Compound	Symmetry	Theory	Average electron effective mass [m_0]
Cd$_{5}$ZnS$_{4}$Se$_{2}$	#25	PBEsol	0.10
ordered RbMgAs$_{0.5}$Sb$_{0.5}$	#99	N12	0.13